Simulation summary

1. Sc4ZrRh5 (#123), (110) surface, 4.5 Å thick film: DFT (r2SCAN) (remark: doubtful) near-Fermi-level density of states (DOS, window half-width ≈ 0.2 eV) 0.603 states/eV per atom
2. YNiZnSi2 (#119), (100) surface, 7.8 Å thick film: DFT (LDA) near-Fermi-level density of states (DOS, window half-width ≈ 0.2 eV) 0.524 states/eV per atom
3. Cu2InSeS2 (Cc), (010) surface, 17.4 Å film: DFT (LDA) near-Fermi-level density of states (DOS, window half-width ≈ 0.2 eV) 0.555 states/eV per atom
4. iron dinitride (#58), (010) surface, 11.4 Å thick film: DFT (r2SCAN) near-Fermi-level density of states (DOS, window half-width ≈ 0.2 eV) 0.440 states/eV per atom
5. Y3Fe4Ga4 (I-43m), (001) surface, 10.9 Å film: DFT (r2SCAN) near-Fermi-level density of states (DOS, window half-width ≈ 0.2 eV) 0.673 states/eV per atom, spin polarisation near the Fermi level 4.34 %, max. atomic spin moment ms 2.495 μB
6. La4YCu5 (#123), (110) surface, 5.0 Å thick film: HSEsol near-Fermi-level density of states (DOS, window half-width ≈ 0.2 eV) 0.897 states/eV per atom
7. ScHfZn2 (Fm-3m), (110) surface, 6.9 Å film: HISS near-Fermi-level density of states (DOS, window half-width ≈ 0.2 eV) 0.649 states/eV per atom
8. La3AgAl3Ge2 (P-62m): hybrid DFT (HSE06) near-Fermi-level density of states (DOS, window half-width ≈ 0.2 eV) 0.378 states/eV per atom
9. Ba6PtAs2 (#12), (010) surface, 9.2 Å thick film: DFT (r2SCAN) near-Fermi-level density of states (DOS, window half-width ≈ 0.2 eV) 0.653 states/eV per atom
10. ZrMoSi (#62), (100) surface, 6.9 Å thick film: BLYP near-Fermi-level density of states (DOS, window half-width ≈ 0.2 eV) 0.747 states/eV per atom
11. α-tungsten monoboride (#141), (100) surface, 7.8 Å thick film: DFT (r2SCAN) near-Fermi-level density of states (DOS, window half-width ≈ 0.2 eV) 0.551 states/eV per atom
12. Nb5Fe (#65), (100) surface, 9.1 Å thick film: MS-B86bl near-Fermi-level density of states (DOS, window half-width ≈ 0.2 eV) 1.042 states/eV per atom, spin polarisation near the Fermi level 1.11 %, max. atomic spin moment ms 1.560 μB
13. Y3Sb2Se (#164): r2SCAN+D3(BJ)-ATM near-Fermi-level density of states (DOS, window half-width ≈ 0.2 eV) 0.305 states/eV per atom
14. SrAgZn2In (#44), (100) surface, 4.3 Å thick film: DFT (r2SCAN) near-Fermi-level density of states (DOS, window half-width ≈ 0.2 eV) 0.638 states/eV per atom
15. NbW4Mo (#12): DFT-PBEsol near-Fermi-level density of states (DOS, window half-width ≈ 0.2 eV) 0.410 states/eV per atom, shear modulus (VRH average) 142.7 GPa, E_Hill 368.4 GPa, VRH Poisson's ratio 0.291, vL (polycrystal) 5.479 km s⁻¹, transverse acoustic velocity vT in polycrystalline form 2.976 km s⁻¹
16. Sn2AsTe (R-3m), (11-20) surface, 6.3 Å film: DFT-PBEsol near-Fermi-level density of states (DOS, window half-width ≈ 0.2 eV) 0.391 states/eV per atom
17. Hf4NiGe (#97), (100) surface, 9.7 Å thick film: hybrid DFT (HSE06) near-Fermi-level density of states (DOS, window half-width ≈ 0.2 eV) 0.792 states/eV per atom
18. LaAg2Al2 (#129), (100) surface, 6.6 Å thick film: DFT-PBEsol near-Fermi-level density of states (DOS, window half-width ≈ 0.2 eV) 0.852 states/eV per atom
19. Ag2Cu7 (#139), (101) surface, 10.9 Å thick film: vdW-DF3-opt1 near-Fermi-level density of states (DOS, window half-width ≈ 0.2 eV) 0.299 states/eV per atom
20. Ba2LaO3, (001) surface slab, thickness ≈ 12 Å, indices referred to the ordered cell, Sr substituted for the outermost Ba: DFT-PBEsol near-Fermi-level density of states (DOS, window half-width ≈ 0.2 eV) 0.357 states/eV per atom
21. NiYb, (010) surface slab, thickness ≈ 10 Å, Cu substituted for the outermost Ni: DFT-PBEsol (remark: doubtful: the average over energy may be far from the value at the Fermi level itself, and can even change the other way) near-Fermi-level density of states (DOS, window half-width ≈ 0.2 eV) 6.747 states/eV per atom
22. Au3Sn2Ge2 (#12), (001) surface, 12.5 Å thick film: DFT-PBEsol (remark: doubtful) near-Fermi-level density of states (DOS, window half-width ≈ 0.2 eV) 0.488 states/eV per atom
23. Np2Rh2In (#127), (100) surface, 11.2 Å thick film: DFT (LDA) near-Fermi-level density of states (DOS, window half-width ≈ 0.2 eV) 3.035 states/eV per atom, spin polarisation near the Fermi level 77.58 %, max. atomic spin moment ms 3.375 μB
24. Ag3Cu4 (#139), (100) surface, 5.7 Å thick film: HSE12s near-Fermi-level density of states (DOS, window half-width ≈ 0.2 eV) 0.279 states/eV per atom